Simulation summary

reaction Ir(EtCp)(chd)* → Ir(chd)* + (EtCp)* on Ir(111) precovered with 5.0 O per nm², 1.61 nm² cell, chd: 1,3-cyclohexadiene / harmonic transition-state theory on optB88-vdW//rev-vdW-DF2 (remark: the same calculation in rev-vdW-DF2 missed its lab check on clean surfaces' barriers; an adsorbed state may be short-lived; DFT didn't follow the whole path; may be too fast, as any rise to the separated fragments isn't counted) / lg(k_fwd/s⁻¹) at 200 °C 2.7 / lg(k_fwd/s⁻¹) at 300 °C 4.3 / lg(k_fwd/s⁻¹) at 400 °C 5.4
conversion of Ru(acac)2(CO)2* to co-adsorbed Ru(acac)(CO)2* and acac* on Ru(0001) covered beforehand with 13.2 Al per nm², 1.59 nm² cell, acac: acetylacetonate / harmonic transition-state theory on rev-vdW-DF2 (remark: this method missed its lab check on clean surfaces' barriers; the surface itself rearranges; the search may have missed a lower arrangement of the layer; may be too fast, as any rise to the separated fragments isn't counted) / lg(k_fwd/s⁻¹) at 200 °C 3.5 / lg(k_fwd/s⁻¹) at 300 °C 5.2 / lg(k_fwd/s⁻¹) at 400 °C 6.3 / log10 γ at 300 °C, γ = reaction probability per gas-surface collision 0.0
reaction CH2CH(CH2)O* + O* → CH2CH(CH)O* + OH* on the Rh(100) surface / harmonic transition-state theory on optB88-vdW//rev-vdW-DF2 (remark: the same calculation in rev-vdW-DF2 missed its lab check on barriers) / log10(kf/s⁻¹) at 200 °C, per site at unit coverages 1.8 / log10(kf/s⁻¹) at 300 °C, per site at unit coverages 3.7 / log10(kf/s⁻¹) at 400 °C, per site at unit coverages 5.0 / log10(k_rev/s⁻¹) at 300 °C, per site at unit coverages 5.0
the reaction MoOCl4* → MoCl4* + O* on Mo(110) precovered with 14.3 Al per nm², 1.12 nm² cell / harmonic transition-state theory on rev-vdW-DF2 (remark: this method missed its lab check on clean surfaces' barriers; it may split as it lands; the saddle has no imaginary mode on a rigid slab; may be too fast, as any rise to the separated fragments isn't counted) / lg(k_fwd/s⁻¹) at 200 °C 8.5 / lg(k_fwd/s⁻¹) at 300 °C 9.2 / lg(k_fwd/s⁻¹) at 400 °C 9.7